Calculated properties

the gas-phase ligand exchange MoH(O)2Br + BH3 → MoH2(O)2 + BH2Br by PBE0-D3(BJ)//ωB97X-D3(BJ) (remark: not checked against measurements) -> ΔH_rxn at 298 K 63.6 kJ/mol
ferroelectric orthorhombic HfO₂, La(Hf)–Ta(Hf) complex, charge +1, spin 1/2, about C1 symmetry, nucleus: O with 1 O at 2.07 Å and 4 Hf at 2.19 to 2.32 Å, 2.07 Å from the atom with the most spin by HSE (remark: a lower, rearranged state exists; the electron may be partly the host's own) -> ¹⁷O A-tensor eigenvalue of smallest magnitude -4.86 MHz, oxygen-17 hyperfine interaction tensor eigenvalue with the middle absolute value -5.33 MHz, ¹⁷O A-tensor eigenvalue of largest magnitude -204 MHz, core-polarization contribution to the ¹⁷O isotropic hyperfine coupling constant 56.9 MHz
wurtzite-phase ZnO(0001) ALD starting surface with 5.6 bridging hydroxyls (OH) per nm², reaction OH* + MeOH → OMe* + H2O (surface group's replacement), 1.08 nm² slab cell by rev-vdW-DF2//r²SCAN+rVV10 (remark: not checked against measurements; the polar slab has an unscreened field) -> adsorption energy before reaction (negative if bound) -0.89 eV, best-site reaction energy including product desorption, from separated reactants to separated products (best of the sites found) -0.09 eV
amorphous In-Ga-Zn oxide (In:Ga:Zn = 1:3:6), O atom (neighbours Ga at 1.85 Å (which has 5 O), Zn at 1.93 Å (4 O), Ga at 1.96 Å (5 O)), defect-free, quenched sample 5, 1 eV broadening, energy scale calibrated to ZnO's measured peak by r²SCAN with a full core hole (remark: such values missed their lab check; a learned potential made the glass) -> O K-edge absorption onset at a cross section of 0.25 Mb 531.97 eV, O K-edge XAS centroid (528–548 eV) 539.07 eV, location of the 1st of 4 maxima in the O K-edge absorption cross-section 533.5 eV, energy of the 2nd of 4 maxima in the oxygen K-edge X-ray absorption spectrum 535.0 eV, O K-edge absorption peak energy (3rd of 4 peaks) 542.1 eV, energy position of peak 4 of 4 in the O K-edge X-ray absorption near-edge structure 547.3 eV
a single Pb adatom on Pd(100) by transition-state theory on PBEsol (remark: the same calculation in r2SCAN+rVV10 missed its lab check on barriers; the prefactor is assumed, and may be tenfold off) -> rate constant kex(25 °C) per path for exchange with a surface atom 2.6e-07 s⁻¹, rate constant kex(100 °C) per path for exchange with a surface atom 0.0016 s⁻¹, rate constant kex(250 °C) per path for exchange with a surface atom 33 s⁻¹, rate constant kex(400 °C) per path for exchange with a surface atom 8200 s⁻¹
cubic AlCo [#221], cleavage fracture on (110) planes by r²SCAN (remark: this method missed its lab check; leaves out plastic flow and lattice trapping) -> mode I critical stress intensity factor from the Griffith criterion, minimized over crack-front directions 1.29 MPa m^0.5, maximum Griffith mode-I fracture toughness over crack-front directions 1.35 MPa m^0.5
interstitial H in a non-crystalline In-Sn-Zn mixed oxide (In:Sn:Zn = 3:1:2 by moles of metal), mean for O sites with a first coordination shell of 1 In, 1 Sn and 2 Zn by r²SCAN (remark: a learned potential made the glass; not checked against measurements) -> energy relative to the mean O site, charge state +1 0.03 eV
β-Ga₂O₃ (C2/m) with 4.17% Se occupancy of the Ga sublattice (N_Se = 1.6×10²¹ cm⁻³), ordered neutral dopants, site CN = 4 (O neighbors), undoped-host lattice (r2SCAN), site sym. m, w/o SOC by TASK on r²SCAN geometries (remark: not checked against measurements; another form is close in energy, and other methods may prefer it) -> ΔEV on doping (host-core aligned) 0.008 eV, spectral weight retained by the valence band edge 90 %, selenium character of the valence band edge 0.2 %, spin splitting at the top of the valence band (E_minority − E_majority) 0.018 eV, CBM shift upon doping, with host-core alignment 0.252 eV, spectral weight PKm(k) of the conduction band edge state 86 %